Calculated properties

| formula | symmetry | theory | magnetization M [Bohr magnetons per atom] |
|---|---|---|---|
| γ′-Fe4C | Pm-3m | LAK | 2.13 |